compound, symmetry, system, theory, "bond distance r_Zn–Se (bond with the largest elongation, shear strain 38.5%) [angstrom]", "bond distance r_Zn–Se (bond with the largest elongation, shear strain 42%) [angstrom]", "bond distance r_Zn–Se (bond with the largest elongation, shear strain 45.5%) [angstrom]", "bond distance r_Zn–Se (bond with the largest elongation, shear strain 49%) [angstrom]", "bond distance r_Zn–Se (bond with the largest elongation, shear strain 52.5%) [angstrom]", "bond distance r_Zn–Se (bond with the largest elongation, shear strain 56%) [angstrom]"
cubic ZnSe, F-43m, "in shear on (111) along [11-2], other stresses relaxed", r2SCAN meta-GGA, 2.538, 2.553, 2.572, 2.593, 2.613, 2.632